Computed values

binary-encounter-Bethe (BEB) theory on G0W0 levels//ωB97X-D3(BJ) predicts that gaseous HI (name: hydrogen iodide) (remark: not checked against measurements) has a Maxwellian electron-impact ionization rate coefficient at Te = 2 eV of 2.6e-16 m³/s, a Maxwellian electron-impact ionization rate coefficient at Te = 3 eV of 2e-15 m³/s, a Maxwellian electron-impact ionization rate coefficient at Te = 5 eV of 1.2e-14 m³/s and a Maxwellian electron-impact ionization rate coefficient at Te = 10 eV of 5.2e-14 m³/s.

binary-encounter-Bethe (BEB) theory on G0W0 levels//ωB97X-D3(BJ) gives gaseous NbCl (name: niobium monochloride) (remark: not checked against measurements) a Maxwellian electron-impact ionization rate coefficient at Te = 2 eV of 1.3e-15 m³/s, a Maxwellian electron-impact ionization rate coefficient at Te = 3 eV of 6.5e-15 m³/s, a Maxwellian electron-impact ionization rate coefficient at Te = 5 eV of 2.9e-14 m³/s and a Maxwellian electron-impact ionization rate coefficient at Te = 10 eV of 1.1e-13 m³/s.

binary-encounter-Bethe (BEB) theory on G0W0 levels//ωB97X-D3(BJ) predicts that gaseous InO2 (name: indium dioxide) (remark: not checked against measurements) has a Maxwellian electron-impact ionization rate coefficient at Te = 2 eV of 2.1e-16 m³/s, a Maxwellian electron-impact ionization rate coefficient at Te = 3 eV of 1.6e-15 m³/s, a Maxwellian electron-impact ionization rate coefficient at Te = 5 eV of 1e-14 m³/s and a Maxwellian electron-impact ionization rate coefficient at Te = 10 eV of 5e-14 m³/s.

binary-encounter-Bethe (BEB) theory on Hartree-Fock orbitals with an ωB97M-V threshold gives gaseous BMe3(OMe2) (name: (dimethyl ether)trimethylboron) (remark: not checked against measurements) a Maxwellian electron-impact ionization rate coefficient at Te = 2 eV of 3.7e-16 m³/s, a Maxwellian electron-impact ionization rate coefficient at Te = 3 eV of 3.1e-15 m³/s, a Maxwellian electron-impact ionization rate coefficient at Te = 5 eV of 2.2e-14 m³/s and a Maxwellian electron-impact ionization rate coefficient at Te = 10 eV of 1.2e-13 m³/s.

binary-encounter-Bethe (BEB) theory on G0W0 levels//ωB97X-D3(BJ) predicts that gaseous Hf(MeCp)2Me(OMe) (name: methoxo(methyl)bis(methylcyclopentadienyl)hafnium) (remark: not checked against measurements) has a Maxwellian electron-impact ionization rate coefficient at Te = 2 eV of 1.8e-15 m³/s, a Maxwellian electron-impact ionization rate coefficient at Te = 3 eV of 1.2e-14 m³/s, a Maxwellian electron-impact ionization rate coefficient at Te = 5 eV of 6.9e-14 m³/s and a Maxwellian electron-impact ionization rate coefficient at Te = 10 eV of 3.3e-13 m³/s.

binary-encounter-Bethe (BEB) theory on Hartree-Fock orbitals with an ωB97M-V threshold predicts that gaseous ZnMe2(PMe3) (name: dimethyl(trimethylphosphine)zinc) (remark: not checked against measurements) has a Maxwellian electron-impact ionization rate coefficient at Te = 2 eV of 7.2e-16 m³/s and a Maxwellian electron-impact ionization rate coefficient at Te = 3 eV of 4.9e-15 m³/s.

binary-encounter-Bethe (BEB) theory on G0W0 levels//ωB97X-D3(BJ) predicts that gaseous BMe2(NH2) (name: aminodimethylborane) (remark: not checked against measurements) has a Maxwellian electron-impact ionization rate coefficient at Te = 2 eV of 1.8e-16 m³/s, a Maxwellian electron-impact ionization rate coefficient at Te = 3 eV of 1.8e-15 m³/s, a Maxwellian electron-impact ionization rate coefficient at Te = 5 eV of 1.3e-14 m³/s and a Maxwellian electron-impact ionization rate coefficient at Te = 10 eV of 7.5e-14 m³/s.

binary-encounter-Bethe (BEB) theory on G0W0 levels//ωB97X-D3(BJ) predicts that gaseous Al(C5Me5)Me (name: methyl(pentamethylcyclopentadienyl)aluminium) (remark: not checked against measurements) has a Maxwellian electron-impact ionization rate coefficient at Te = 2 eV of 2.5e-15 m³/s, a Maxwellian electron-impact ionization rate coefficient at Te = 3 eV of 1.3e-14 m³/s, a Maxwellian electron-impact ionization rate coefficient at Te = 5 eV of 6e-14 m³/s and a Maxwellian electron-impact ionization rate coefficient at Te = 10 eV of 2.7e-13 m³/s.

binary-encounter-Bethe (BEB) theory on G0W0 levels//ωB97X-D3(BJ) predicts that gaseous FeH(CO)2 (name: dicarbonylhydridoiron) (remark: not checked against measurements; a ground state's spin is unsure) has a Maxwellian electron-impact ionization rate coefficient at Te = 2 eV of 4.3e-16 m³/s, a Maxwellian electron-impact ionization rate coefficient at Te = 3 eV of 2.6e-15 m³/s, a Maxwellian electron-impact ionization rate coefficient at Te = 5 eV of 1.4e-14 m³/s and a Maxwellian electron-impact ionization rate coefficient at Te = 10 eV of 6.7e-14 m³/s.

binary-encounter-Bethe (BEB) theory on G0W0 levels//ωB97X-D3(BJ) predicts that gaseous GaMe2(vinyl) (name: dimethyl(vinyl)gallium) (remark: not checked against measurements) has a Maxwellian electron-impact ionization rate coefficient at Te = 2 eV of 4e-16 m³/s, a Maxwellian electron-impact ionization rate coefficient at Te = 3 eV of 3.3e-15 m³/s, a Maxwellian electron-impact ionization rate coefficient at Te = 5 eV of 2.1e-14 m³/s and a Maxwellian electron-impact ionization rate coefficient at Te = 10 eV of 1.1e-13 m³/s.

binary-encounter-Bethe (BEB) theory on G0W0 levels//ωB97X-D3(BJ) predicts that gaseous InMe(OSiMe3) (name: methyl(trimethylsiloxo)indium) (remark: not checked against measurements) has a Maxwellian electron-impact ionization rate coefficient at Te = 2 eV of 7.4e-16 m³/s, a Maxwellian electron-impact ionization rate coefficient at Te = 3 eV of 5.3e-15 m³/s, a Maxwellian electron-impact ionization rate coefficient at Te = 5 eV of 3.3e-14 m³/s and a Maxwellian electron-impact ionization rate coefficient at Te = 10 eV of 1.6e-13 m³/s.

binary-encounter-Bethe (BEB) theory on G0W0 levels//ωB97X-D3(BJ) gives gaseous AuMe(PMe3) (name: methyl(trimethylphosphine)gold) (remark: not checked against measurements) a Maxwellian electron-impact ionization rate coefficient at Te = 2 eV of 1e-15 m³/s, a Maxwellian electron-impact ionization rate coefficient at Te = 3 eV of 7e-15 m³/s, a Maxwellian electron-impact ionization rate coefficient at Te = 5 eV of 4e-14 m³/s and a Maxwellian electron-impact ionization rate coefficient at Te = 10 eV of 1.9e-13 m³/s.

binary-encounter-Bethe (BEB) theory on G0W0 levels//ωB97X-D3(BJ) predicts that gaseous GeHEt2 (name: diethylhydridogermanium) (remark: not checked against measurements) has a Maxwellian electron-impact ionization rate coefficient at Te = 2 eV of 6.8e-16 m³/s, a Maxwellian electron-impact ionization rate coefficient at Te = 3 eV of 4.5e-15 m³/s, a Maxwellian electron-impact ionization rate coefficient at Te = 5 eV of 2.6e-14 m³/s and a Maxwellian electron-impact ionization rate coefficient at Te = 10 eV of 1.3e-13 m³/s.

binary-encounter-Bethe (BEB) theory on G0W0 levels//ωB97X-D3(BJ) predicts that gaseous GaH2(AsH3) (name: (arsine)dihydridogallium) (remark: not checked against measurements) has a Maxwellian electron-impact ionization rate coefficient at Te = 2 eV of 9.3e-16 m³/s, a Maxwellian electron-impact ionization rate coefficient at Te = 3 eV of 4.7e-15 m³/s, a Maxwellian electron-impact ionization rate coefficient at Te = 5 eV of 2.2e-14 m³/s and a Maxwellian electron-impact ionization rate coefficient at Te = 10 eV of 8.9e-14 m³/s.

binary-encounter-Bethe (BEB) theory on G0W0 levels//ωB97X-D3(BJ) gives gaseous GaH(PH3) (name: hydrido(phosphine)gallium) (remark: not checked against measurements) a Maxwellian electron-impact ionization rate coefficient at Te = 2 eV of 8.7e-16 m³/s, a Maxwellian electron-impact ionization rate coefficient at Te = 3 eV of 4.8e-15 m³/s, a Maxwellian electron-impact ionization rate coefficient at Te = 5 eV of 2.2e-14 m³/s and a Maxwellian electron-impact ionization rate coefficient at Te = 10 eV of 8.9e-14 m³/s.

binary-encounter-Bethe (BEB) theory on Hartree-Fock orbitals with an ωB97M-V threshold predicts that gaseous Ir(acac)2 (name: bis(acetylacetonato)iridium) (remark: not checked against measurements) has a Maxwellian electron-impact ionization rate coefficient at Te = 2 eV of 1.1e-15 m³/s and a Maxwellian electron-impact ionization rate coefficient at Te = 3 eV of 7.2e-15 m³/s.

binary-encounter-Bethe (BEB) theory on G0W0 levels//ωB97X-D3(BJ) predicts that gaseous BrCl (name: bromine monochloride) (remark: not checked against measurements) has a Maxwellian electron-impact ionization rate coefficient at Te = 2 eV of 1.7e-16 m³/s, a Maxwellian electron-impact ionization rate coefficient at Te = 3 eV of 1.6e-15 m³/s, a Maxwellian electron-impact ionization rate coefficient at Te = 5 eV of 1.1e-14 m³/s and a Maxwellian electron-impact ionization rate coefficient at Te = 10 eV of 5.6e-14 m³/s.

binary-encounter-Bethe (BEB) theory on Hartree-Fock orbitals with an ωB97M-V threshold gives gaseous MnCp(CO)2(CNMe) (name: dicarbonyl(cyclopentadienyl)(methyl isocyanide)manganese) (remark: not checked against measurements; its ionization threshold is unsure) a Maxwellian electron-impact ionization rate coefficient at Te = 2 eV of 1e-15 m³/s, a Maxwellian electron-impact ionization rate coefficient at Te = 3 eV of 5.8e-15 m³/s, a Maxwellian electron-impact ionization rate coefficient at Te = 5 eV of 3.2e-14 m³/s and a Maxwellian electron-impact ionization rate coefficient at Te = 10 eV of 1.6e-13 m³/s.

binary-encounter-Bethe (BEB) theory on G0W0 levels//ωB97X-D3(BJ) gives gaseous SiCl4(NHMe2) (name: tetrachloro(dimethylamine)silicon) (remark: not checked against measurements) a Maxwellian electron-impact ionization rate coefficient at Te = 2 eV of 4.8e-16 m³/s, a Maxwellian electron-impact ionization rate coefficient at Te = 3 eV of 4.5e-15 m³/s, a Maxwellian electron-impact ionization rate coefficient at Te = 5 eV of 3.2e-14 m³/s and a Maxwellian electron-impact ionization rate coefficient at Te = 10 eV of 1.7e-13 m³/s.

binary-encounter-Bethe (BEB) theory on G0W0 levels//ωB97X-D3(BJ) gives gaseous Ru(allyl)Br(CO) (name: (allyl)bromo(carbonyl)ruthenium) (remark: not checked against measurements) a Maxwellian electron-impact ionization rate coefficient at Te = 2 eV of 8.9e-16 m³/s, a Maxwellian electron-impact ionization rate coefficient at Te = 3 eV of 6.1e-15 m³/s, a Maxwellian electron-impact ionization rate coefficient at Te = 5 eV of 3.4e-14 m³/s and a Maxwellian electron-impact ionization rate coefficient at Te = 10 eV of 1.6e-13 m³/s.

binary-encounter-Bethe (BEB) theory on G0W0 levels//ωB97X-D3(BJ) predicts that gaseous Pt(PF3)3 (name: tris(trifluorophosphine)platinum) (remark: not checked against measurements) has a Maxwellian electron-impact ionization rate coefficient at Te = 2 eV of 4.3e-16 m³/s, a Maxwellian electron-impact ionization rate coefficient at Te = 3 eV of 3.4e-15 m³/s, a Maxwellian electron-impact ionization rate coefficient at Te = 5 eV of 2.2e-14 m³/s and a Maxwellian electron-impact ionization rate coefficient at Te = 10 eV of 1.3e-13 m³/s.

binary-encounter-Bethe (BEB) theory on G0W0 levels//ωB97X-D3(BJ) gives gaseous WO(OH)2 (name: dihydroxooxotungsten) (remark: not checked against measurements) a Maxwellian electron-impact ionization rate coefficient at Te = 2 eV of 6.1e-16 m³/s, a Maxwellian electron-impact ionization rate coefficient at Te = 3 eV of 3.4e-15 m³/s, a Maxwellian electron-impact ionization rate coefficient at Te = 5 eV of 1.7e-14 m³/s and a Maxwellian electron-impact ionization rate coefficient at Te = 10 eV of 7.9e-14 m³/s.

binary-encounter-Bethe (BEB) theory on G0W0 levels//ωB97X-D3(BJ) gives gaseous FeH2 (name: iron dihydride) (remark: not checked against measurements) a Maxwellian electron-impact ionization rate coefficient at Te = 2 eV of 2e-16 m³/s, a Maxwellian electron-impact ionization rate coefficient at Te = 3 eV of 1.5e-15 m³/s, a Maxwellian electron-impact ionization rate coefficient at Te = 5 eV of 8.9e-15 m³/s and a Maxwellian electron-impact ionization rate coefficient at Te = 10 eV of 4e-14 m³/s.

binary-encounter-Bethe (BEB) theory on G0W0 levels//ωB97X-D3(BJ) gives gaseous ZnH(NHtBu) (name: (tert-butylamido)hydridozinc) (remark: not checked against measurements) a Maxwellian electron-impact ionization rate coefficient at Te = 2 eV of 4.9e-16 m³/s, a Maxwellian electron-impact ionization rate coefficient at Te = 3 eV of 3.6e-15 m³/s, a Maxwellian electron-impact ionization rate coefficient at Te = 5 eV of 2.3e-14 m³/s and a Maxwellian electron-impact ionization rate coefficient at Te = 10 eV of 1.2e-13 m³/s.

binary-encounter-Bethe (BEB) theory on G0W0 levels//ωB97X-D3(BJ) gives gaseous CrS (name: chromium monosulfide) (remark: not checked against measurements; spin-contaminated) a Maxwellian electron-impact ionization rate coefficient at Te = 2 eV of 8.8e-16 m³/s, a Maxwellian electron-impact ionization rate coefficient at Te = 3 eV of 5e-15 m³/s, a Maxwellian electron-impact ionization rate coefficient at Te = 5 eV of 2.3e-14 m³/s and a Maxwellian electron-impact ionization rate coefficient at Te = 10 eV of 8.9e-14 m³/s.

binary-encounter-Bethe (BEB) theory on G0W0 levels//ωB97X-D3(BJ) gives gaseous SiMe3(OAc) (name: (acetato)trimethylsilane) (remark: not checked against measurements) a Maxwellian electron-impact ionization rate coefficient at Te = 2 eV of 2.8e-16 m³/s, a Maxwellian electron-impact ionization rate coefficient at Te = 3 eV of 2.9e-15 m³/s, a Maxwellian electron-impact ionization rate coefficient at Te = 5 eV of 2.2e-14 m³/s and a Maxwellian electron-impact ionization rate coefficient at Te = 10 eV of 1.3e-13 m³/s.

binary-encounter-Bethe (BEB) theory on G0W0 levels//ωB97X-D3(BJ) predicts that gaseous InMe2(vinyl) (name: dimethyl(vinyl)indium) (remark: not checked against measurements) has a Maxwellian electron-impact ionization rate coefficient at Te = 2 eV of 5.5e-16 m³/s, a Maxwellian electron-impact ionization rate coefficient at Te = 3 eV of 4.1e-15 m³/s, a Maxwellian electron-impact ionization rate coefficient at Te = 5 eV of 2.5e-14 m³/s and a Maxwellian electron-impact ionization rate coefficient at Te = 10 eV of 1.2e-13 m³/s.

binary-encounter-Bethe (BEB) theory on G0W0 levels//ωB97X-D3(BJ) predicts that gaseous TaF2Cl2 (name: dichlorodifluorotantalum) (remark: not checked against measurements) has a Maxwellian electron-impact ionization rate coefficient at Te = 2 eV of 2.8e-16 m³/s, a Maxwellian electron-impact ionization rate coefficient at Te = 3 eV of 2.2e-15 m³/s, a Maxwellian electron-impact ionization rate coefficient at Te = 5 eV of 1.5e-14 m³/s and a Maxwellian electron-impact ionization rate coefficient at Te = 10 eV of 8.4e-14 m³/s.

binary-encounter-Bethe (BEB) theory on G0W0 levels//ωB97X-D3(BJ) gives gaseous CoH(chd) (name: (1,3-cyclohexadiene)hydridocobalt) (remark: not checked against measurements) a Maxwellian electron-impact ionization rate coefficient at Te = 2 eV of 8.4e-16 m³/s, a Maxwellian electron-impact ionization rate coefficient at Te = 3 eV of 5.3e-15 m³/s, a Maxwellian electron-impact ionization rate coefficient at Te = 5 eV of 2.9e-14 m³/s and a Maxwellian electron-impact ionization rate coefficient at Te = 10 eV of 1.4e-13 m³/s.

binary-encounter-Bethe (BEB) theory on G0W0 levels//ωB97X-D3(BJ) gives gaseous SbHCl2 (name: dichlorohydridoantimony) (remark: not checked against measurements) a Maxwellian electron-impact ionization rate coefficient at Te = 2 eV of 3e-16 m³/s, a Maxwellian electron-impact ionization rate coefficient at Te = 3 eV of 2.7e-15 m³/s, a Maxwellian electron-impact ionization rate coefficient at Te = 5 eV of 1.8e-14 m³/s and a Maxwellian electron-impact ionization rate coefficient at Te = 10 eV of 9.1e-14 m³/s.

binary-encounter-Bethe (BEB) theory on G0W0 levels//ωB97X-D3(BJ) gives gaseous AsF (name: arsenic monofluoride) (remark: not checked against measurements) a Maxwellian electron-impact ionization rate coefficient at Te = 2 eV of 1.9e-16 m³/s, a Maxwellian electron-impact ionization rate coefficient at Te = 3 eV of 1.3e-15 m³/s, a Maxwellian electron-impact ionization rate coefficient at Te = 5 eV of 7.6e-15 m³/s and a Maxwellian electron-impact ionization rate coefficient at Te = 10 eV of 3.6e-14 m³/s.